First-principles data

At the PBE+D4 level, ZnGa2S4 [I-42m] shows a relative energy E_rel (reference: I4̄ ordering) of 4.244 meV atom⁻¹.
At the DFT (r2SCAN) level, Be₂SnSiN₄ [I4̄2m, #121] (remark: doubtful: it includes the strain energy of another functional's geometry) shows a relative energy E_rel (reference: I4̄ ordering) of -23.09 meV atom⁻¹.
At the PET-OMAD-S (machine-learned potential) level, Hg2GeSe4 [Fmm2] shows a relative energy E_rel (reference: I4̄ ordering) of 18.57 meV atom⁻¹.
At the PET-OMat-S (machine-learned potential) level, cadmium gallium selenide (CdGa₂Se₄) [Fmm2, #42] shows a relative energy E_rel (reference: I4̄ ordering) of 14.59 meV atom⁻¹.
According to PW91, mercury thiogallate (HgGa₂S₄) [Fmm2, #42] (remark: doubtful: it includes the strain energy of another functional's geometry) has a relative energy E_rel (reference: I4̄ ordering) of 12.58 meV atom⁻¹.
According to RPBE, cadmium indium telluride (CdIn₂Te₄) [P1, #1] (remark: doubtful: it includes the strain energy of another functional's geometry) has a relative energy E_rel (reference: I4̄ ordering) of 6.558 meV atom⁻¹.
According to hybrid DFT (HSE06), AgCuIn2Se4 [Ama2] (remark: doubtful: it includes the strain energy of another functional's geometry) has a relative energy E_rel (reference: I4̄ ordering) of 44.08 meV atom⁻¹.
According to DFT-LDA, In2YAlN4 [Fmm2] has a relative energy E_rel (reference: I4̄ ordering) of -14.10 meV atom⁻¹.
According to LAK, BaSrZrTiO₆ [P4₂/m, #84] (remark: doubtful: it includes the strain energy of another functional's geometry) has a relative energy E_rel (reference: I4̄ ordering) of -3.406 meV atom⁻¹.
At the DFT (r2SCAN) level, BaSrHfSnO₆ [P4₂/m, #84] shows a relative energy E_rel (reference: I4̄ ordering) of 0.142 meV atom⁻¹.
According to DFT (r2SCAN), HgIn₂Te₄ [Aem2, #39] has a relative energy E_rel (reference: I4̄ ordering) of 9.307 meV atom⁻¹.
At the PBE+D3 level, Sn₂Ge₅Si [Ama2, #40] shows a relative energy E_rel (reference: I4̄ ordering) of 20.71 meV atom⁻¹.